Computed values

Formula, Symmetry, Case, Theory, Remark, Result
AlSc₃N₄, "P3m1, no. 156", fixed In₃AlN₄ cell, GW (G₀W₀@PBEsol), -, calculated Eg^dir 4.229 eV
Ru₂GeSi, "Pmn2₁, no. 31", -, PET-OMat-S (machine-learned potential), -, mean atomic volume 14.3 Å3/atom
CuNi, "Cmmm, no. 65", -, DFT (LDA), -, mean atomic volume 10.5 Å3/atom
NbTiPb₂O₆, "P4/mmm, no. 123", -, SevenNet-0 (machine-learned potential), -, isotropic shear modulus μ (Hill approximation) 69.62 GPa; isotropic Young's modulus in the Voigt–Reuss–Hill (VRH) scheme 183.4 GPa; C11 256.4 GPa; C12 135.0 GPa; C13 109.3 GPa; C33 285.0 GPa
In₅NaS₈, "F4̄3m, no. 216", -, PET-MAD-S 1.6 (machine-learned potential), -, mean atomic volume 23.5 Å3/atom
Cd₂ScAsO₆, "P4/mmm, no. 123", -, DFT (PBEsol), -, mean atomic volume 11.6 Å3/atom
Rb2EuBe2F8, R-3m, -, PBE+U, -, lattice constant a 5.599 Å; lattice parameter c 21.72 Å
V₄TiZrSi₁₂, "P2, no. 3", -, DFT (r2SCAN), -, mean atomic volume 13.4 Å3/atom
AlInCu₂O₄, "C2/m, no. 12", -, PBE+U+D3, doubtful, hole conductivity effective mass (directional harmonic mean) 2.610 mₑ
AlB₂N₂P, "P6̄m2, no. 187", under 2 GPa, PBE+D3(BJ), -, lattice constant a 2.982 Å; lattice parameter c 18.93 Å; D_calc 2.452 g/cm³; average nearest-neighbor distance 1.722 Å; shortest N–neighbor distance in the first coordination shell 1.721 Å; longest N bond length in the first coordination shell 1.722 Å
TiZrPb₂O₆, "Amm2, no. 38", -, DFT (LDA), -, heat of formation -2.74 eV atom⁻¹
CrNaN₂, "I4̄2d, no. 122", "(001) biaxial strain, ε = -1.6%", SevenNet-l3i5 (machine-learned potential), -, mean atomic volume 13.4 Å3/atom
MoNb₃S₈, "R3m, no. 160", -, PBE+D3(BJ), doubtful, electronic density of states near the Fermi level (within about 0.4 eV) 0.567 states/eV per atom
GeBiSb₃Te₇, "P3m1, no. 156", -, HSE06@PBE, "doubtful: the step to a band edge, which was taken from another method's bands, may not hold here", calculated Eg^dir 0.354 eV
MoWSe₃Te, -, "sheet, uniaxial strain εxx = +1.5%, x ∥ shortest lattice vector", HSE06@PBE, doubtful, VBM depth below vacuum 5.41 eV
Fe4SeTe3, P-6m2, -, DFT (PBEsol), doubtful, electronic density of states near the Fermi level (within about 0.2 eV) 0.952 states/eV per atom